Computed values

r2SCAN+rVV10 run on a free-standing (111) film of 3 cation layers cut from polar orthorhombic (Pca21) Hf0.5Zr0.5O2, polar axis c, Hf and Zr in alternate planes, with 4 H2O taken up on each face and 1 × (H⁺ taken off on the positive face and H⁺ added on the negative face) per 45 Å² cell (remark: not checked against measurements) finished: ECN of cation layer 1 from the P+ surface = 6.8, ECN of cation layer 2 from the P+ surface = 6.7, ECN of cation layer 3 from the P+ surface = 6.7
r2SCAN+rVV10 run on substrate-free HfO2 film 8 cation layers thick, cut parallel to the (101) plane of the tetragonal P42/nmc crystal, indexed on a 3.6 × 3.6 × 5.2 Å cell, in-plane lattice relaxed, with areas as cut, bare (remark: not checked against measurements; the film left that phase as it relaxed, and what it became depends on the search) finished: effective coordination number in cation layer 1 from the surface, averaged over both faces = 6.4, effective coordination number in cation layer 2 from the surface, averaged over both faces = 6.7, effective coordination number in cation layer 3 from the surface, averaged over both faces = 6.6, effective coordination number in cation layer 4 from the surface, averaged over both faces = 6.6
r2SCAN+rVV10 run on unsupported c-ZrO2(111) film (P-43m, 2 cation layers), bare (remark: not checked against measurements; the film left that phase as it relaxed, and what it became depends on the search) finished: effective coordination number in cation layer 1 from the surface, averaged over both faces = 6.5